DFT results

Calculations on ZrNb2Al4 (I4/mmm) with r2SCAN+rVV10 with HSE06's edges yield a Schottky barrier for electrons against GaN(10−10) by r2SCAN+rVV10 with HSE06's edges of 1.21 eV and a Schottky barrier for holes against GaN(10−10) by r2SCAN+rVV10 with HSE06's edges of 2.04 eV.